| formula | space group | system | functional | defect formation energy [eV] |
|---|---|---|---|---|
| SnV₄Ta₃ | P4/mmm, No. 123 | neutral Sn-site vacancy, 32-atom simulation cell, with respect to the elemental phases | PBEsol | 4.24 |